Computed values

HSE06 predicts that tetragonal Li2N8OSi4Sr4 [P4/mnc, tetragonal] has a calculated energy gap of 3.66 eV.

HSE06 gives triclinic C12H32CuLi2O18 [P1, triclinic] a calculated energy gap of 3.98 eV.